With r²SCAN+rVV10, we obtain for rhombohedral ordered Sc0.5Al0.5N [R-3m, #166] a formation energy of -1.80 eV/atom. With r²SCAN, we obtain for orthorhombic Sr2MgAl2 [Immm, #71] a formation energy of -0.15 eV/atom. With r²SCAN, we obtain for tetragonal PdAu2Hg [P4/mmm, #123] a formation energy of -0.13 eV/atom. Calculations on trigonal AlHSe [P3m1, #156] with LDA yield a formation energy of -0.46 eV/atom.